Calculated properties

rev-vdW-DF2 predicts that the reaction cyclo[C(C)CHCHCHCH]* + O* → cyclo[C(C)CCHCHCH]* + OH* on Ru(0001) (remark: not checked against measurements) has a reaction energy (each species adsorbed separately) of 0.99 eV. HSE06-D3(BJ)//r²SCAN+rVV10 gives the reaction F* + H* → HF(g) (recombinative desorption) at the two atoms of one dimer (Ge-F and Ge-H) on otherwise hydrogen-covered silicon (001)-(2×1) surface (2.36 nm² supercell) (remark: not checked against measurements) a reaction energy (to the separated products) of 1.72 eV, a reaction energy (to the adsorbed products, before desorption) of 1.44 eV and a desorption energy of the gaseous product of 0.28 eV. rev-vdW-DF2 gives the elementary step CH$_{3}$NC(CH$_{3}$)NCH$_{2}$* → CH$_{3}$NC(CH$_{3}$)NCH* + H* at the Co/Si-terminated (100) surface of CoSi (remark: not checked against measurements) a reaction energy (each species adsorbed separately) of 0.49 eV. HSE06-D3(BJ)//r²SCAN+rVV10 predicts that the reaction Ru(EtCp)2 → Ru(EtCp)* + EtCp* (Ru(EtCp)2 = bis(ethylcyclopentadienyl)ruthenium) on bare amorphous Al2O3 (1.11 nm² cell) (remark: not checked against measurements; one patch of a glass that a learned potential made) has a reaction energy (from the separated reactants to the adsorbed products) of 0.07 eV. r²SCAN+rVV10 gives the reaction Si-O + NH3 → Si-NH2 + H-O of one molecule with one Si-O bond in organosilica glass (SiCOH) with equimolar CH3 and Si (model composition Si$_{22}$C$_{22}$O$_{33}$H$_{66}$) (single typical site: bond length 1.62 Å, Si under attack with 3 O and 1 C neighbors, departing O with 2 Si neighbors and a bond angle of 150°) (remark: this method missed its lab check on reaction energies; the glass is a bond-switching model) a reaction energy (from the free gas and the empty glass, negative if favourable) of 0.30 eV. RPBE//r²SCAN+rVV10 gives the reaction SiHSiH3(g) + H* → SiH2(SiH3)* (insertion in a surface bond) at a surface Sn atom next to Ge on H-passivated Ge(001)-(2×1) (2.56 nm² supercell) (remark: not checked against measurements; a structure isn't fully relaxed) a reaction energy (from the separated reactants to the product) of -2.62 eV. r²SCAN+rVV10//rev-vdW-DF2 predicts that the reaction SiClF* → SiF* + Cl* on Si-terminated NbSi2(10-12) (remark: not checked against measurements) has a reaction energy (each species adsorbed separately) of -0.85 eV. rev-vdW-DF2//r²SCAN+rVV10 gives the reaction O-H* + Hf(MeCp)2Me(OMe) → O-Hf(MeCp)2(OMe)* + CH4 (Hf(MeCp)2Me(OMe) = methoxo(methyl)bis(methylcyclopentadienyl)hafnium) at a full inhibitor layer of trimethoxy(propyl)silane (bound by Si(nPr)(OMe)3 + H* → SiC5H13O2* + CH4O; 2.8 per nm²), less one molecule per cell, on amorphous SiO$_{2}$ with 4.1×10¹⁴ OH/cm² (surface cell area 1.45 nm²) (remark: not checked against measurements; one patch of a glass that a learned potential made; the separated products may be too high; the slab has a lower form) a reaction energy (from the separated reactants to the separated products) of -1.43 eV. r²SCAN+rVV10 gives the reaction Si-CH3 + CH3OH → Si-OCH3 + CH4 of one molecule with one Si-CH3 bond in Si$_{36}$N$_{22}$C$_{28}$H$_{54}$ model of a-SiCN:H at 39 at% H (lowest identified by screening such bonds) (remark: this method missed its lab check on reaction energies; the glass is a bond-switching model) a reaction energy (from the free gas and the empty glass, with the by-product removed to the gas, negative if favourable) of -1.56 eV. r²SCAN+rVV10//rev-vdW-DF2 predicts that SiHF$_{3}$(a) → SiHF$_{2}$(a) + F(a) on the Si-terminated (111) face of CoSi$_{2}$ (remark: not checked against measurements) has a reaction energy (each species adsorbed separately) of -0.43 eV. ωB97M-V//r²SCAN+rVV10 predicts that the reaction NH2* + EtOH → OEt* + NH3 (EtOH = ethanol) on AlN(0001) with 0.75 ML NH$_{2}$ + 0.25 ML NH$_{3}$ on the surface Al atoms (surface cell area 1.00 nm²) (remark: not checked against measurements; the gaseous product is hardly bound there; the polar slab has an unscreened field) has a reaction energy (from the separated reactants to the adsorbed products) of 2.35 eV. rev-vdW-DF2 gives the reaction Pt(CH3)2(CO)2* → Pt(CH3)(CO)2* + CH3* on Si-terminated PtSi(011) (axes b < a < c) (remark: this method puts whole depositions too far uphill) a reaction energy (each species adsorbed separately) of -1.43 eV. r²SCAN+rVV10//rev-vdW-DF2 gives the reaction Ir(CH$_{2}$CHCH$_{2}$)(CO)$_{3}$* → Ir(CO)$_{3}$* + CH$_{2}$CHCH$_{2}$* on Si-terminated IrSi(011) (axes b < a < c) (remark: this method puts whole depositions too far uphill) a reaction energy (each species adsorbed separately) of -1.21 eV. rev-vdW-DF2 gives the elementary step CHNH* → CH* + NH* over (Ni,Si)-terminated NiSi(010) indexed with b < a < c (remark: not checked against measurements) a reaction energy (each species adsorbed separately) of -0.63 eV. RPBE//rev-vdW-DF2 gives the decomposition of surface-bound SiCl$_{4}$ to surface-bound SiCl$_{3}$ and chlorine adatom on Co(0001) (remark: not checked against measurements) a reaction energy (each species adsorbed separately) of -0.99 eV. rev-vdW-DF2//r²SCAN+rVV10 gives the reaction Si-H* + B2H6 → Si-B2H5* + H2 on Si(110):H with one Si–H bond per top-layer atom (surface cell area 1.25 nm²) (remark: not checked against measurements; the gaseous product is hardly bound there) a reaction energy (from the separated reactants to the adsorbed products) of 1.05 eV. rev-vdW-DF2//r²SCAN+rVV10 gives the reaction HfCp(OMe)3 → Hf(C5H5)(OMe)2* + OMe* (HfCp(OMe)3 = (cyclopentadienyl)trimethoxohafnium) on Cu(111) (clean surface) (surface cell area 0.88 nm²) (remark: not checked against measurements) a reaction energy (from the separated reactants to the adsorbed products, with the surface annealed) of -0.50 eV. r²SCAN+rVV10//rev-vdW-DF2 gives the reaction of adsorbed Al(CH$_{3}$)$_{2}$ with adsorbed MoO$_{2}$Br$_{2}$ to form adsorbed Al(CH$_{3}$)$_{2}$Br and MoO$_{2}$Br on Mo(111) (remark: this method puts whole depositions too far uphill) a reaction energy (each species adsorbed separately) of -0.36 eV. optB88-vdW//rev-vdW-DF2 predicts that the reaction NH* → H* + N* on Mo/Si-terminated tetragonal MoSi2(110) (remark: not checked against measurements) has a reaction energy (each species adsorbed separately) of 0.10 eV. RPBE//rev-vdW-DF2 predicts that dissociation of adsorbed CH$_{2}$N into adsorbed CH$_{2}$ and an adsorbed N atom on Al-terminated γ-TiAl(110) (remark: not checked against measurements) has a reaction energy (each species adsorbed separately) of -0.85 eV. RPBE//r²SCAN+rVV10 predicts that the etch step *NiBr + *Br → NiBr2(g) (the Ni is an adatom, and takes Br from the terrace) on NiAl(110), terrace coverage 1.1 Br/nm² (0.92 nm² supercell) (remark: not checked against measurements) has a reaction energy (to the adsorbed products, before desorption) of -0.09 eV and a reaction energy (to the adsorbed product in its lowest form found) of -0.19 eV. RPBE//r²SCAN+rVV10 gives the reaction Zr(NMe2)4 → C8H23N4Zr* + H* (by C-H scission, on the surface's metal atoms; Zr(NMe2)4 = tetrakis(dimethylamido)zirconium) on bare (100) face of TiN (surface cell area 1.16 nm²) (remark: not checked against measurements) a reaction energy (from the separated reactants to the adsorbed products) of 0.96 eV. r²SCAN on r²SCAN+rVV10 geometries predicts that the reaction B-O + H2O → B-OH + H-O of one molecule with one B-O bond in BPSG oxide with atomic ratios B/Si = 3/14 and P/Si = 2/14 (simulation cell Si$_{28}$B$_{6}$P$_{4}$O$_{75}$) (one representative bond, r = 1.38 Å, attacked atom B (neighbors O ×3), leaving atom O (neighbors B ×1, P ×1, bond angle 142°)) (remark: the same calculation in r2SCAN+rVV10 missed its lab check on reaction energies; the glass is a bond-switching model) has a reaction energy (from the free gas and the empty glass, negative if favourable) of -0.20 eV. RPBE//r²SCAN+rVV10 gives the reaction C2H3O2* + H2O → AcOH + OH* at a full inhibitor layer of acetic acid (bound by AcOH → C2H3O2* + ½ H2; 7.4 per nm²) on W(110) (clean surface) (surface cell area 1.48 nm²) (remark: r2SCAN+rVV10 missed its lab check on layers' densities and losses) a reaction energy (from the separated reactants to the adsorbed products) of 1.78 eV, a reaction energy (from the separated reactants to the separated products) of -0.03 eV, a reaction energy (from the separated reactants to the separated products, with the surface annealed) of -0.59 eV and a desorption energy of the gaseous product of -1.81 eV. RPBE//rev-vdW-DF2 gives the elementary step AlH(CH$_{3}$)$_{2}$Cl* → AlH(CH$_{3}$)$_{2}$* + Cl* at the Al/Co-terminated (110) surface of CoAl (remark: this method puts whole depositions too far uphill) a reaction energy (each species adsorbed separately) of -0.50 eV. r²SCAN+rVV10 predicts that the reaction O-H* + Hf(NEtMe)4 → O-Hf(NEtMe)3* + HNEtMe (Hf(NEtMe)4 = tetrakis(ethylmethylamido)hafnium) on hydroxylated m-ZrO$_{2}$($\bar{1}$11) with 4.5 bridging OH/nm² (surface cell area 1.33 nm²) (remark: not checked against measurements) has a reaction energy (from the separated reactants to the adsorbed products) of -4.57 eV, a reaction energy (from the separated reactants to the separated products) of -3.14 eV and a desorption energy of the gaseous product of 1.43 eV. optB88-vdW//rev-vdW-DF2 gives the reaction Mo(N(CH3)2)3N* + H* → Mo(N(CH3)2)2N* + HN(CH3)2* on Mo/N-terminated β-Mo2N(001) (remark: this method puts whole depositions too far uphill) a reaction energy (each species adsorbed separately) of -0.17 eV. rev-vdW-DF2//r²SCAN+rVV10 gives the reaction HfCl4 → HfCl3* + Cl* at a full inhibitor layer of hexanethiol (bound by HexSH + OH* → C6H13S* + H2O; 4.2 per nm²), less one molecule per cell, on amorphous HfO$_{2}$ with 6.7×10¹⁴ OH/cm² (surface cell area 1.19 nm²) (remark: not checked against measurements; one patch of a glass that a learned potential made) a reaction energy (from the separated reactants to the adsorbed products) of -0.74 eV. RPBE//rev-vdW-DF2 predicts that the dissociation of adsorbed PH into adsorbed H and P on Si-terminated NiSi$_{2}$(111) (remark: not checked against measurements) has a reaction energy (each species adsorbed separately) of -0.57 eV. r²SCAN+rVV10 gives the reaction O-H* + Ge2H6 → O-GeH3* + GeH4 on amorphous Si$_{2}$N$_{2}$O (1.7 NH$_{2}$/nm², 3.4 OH/nm², 3.4 NH/nm²) (surface cell area 1.18 nm²) (remark: not checked against measurements; its edge-sharing tetrahedra may be unusually reactive; one patch of a glass that a learned potential made; the slab has a lower form) a reaction energy (from the separated reactants to the adsorbed products) of -0.30 eV, a reaction energy (from the separated reactants to the separated products) of -0.02 eV and a desorption energy of the gaseous product of 0.28 eV. optB88-vdW//rev-vdW-DF2 gives the decomposition of surface-bound Rh(CH$_{2}$CHCH$_{2}$)(CO)$_{2}$ to surface-bound Rh(CH$_{2}$CHCH)(CO)$_{2}$ and hydrogen adatom on Rh(111) (remark: this method puts whole depositions too far uphill) a reaction energy (each species adsorbed separately) of -0.02 eV. r²SCAN+rVV10//rev-vdW-DF2 predicts that the reaction AlH2(CH3)* → AlH(CH3)* + H* on Al-terminated Al3Ti(110) (remark: this method puts whole depositions too far uphill) has a reaction energy (each species adsorbed separately) of 0.07 eV.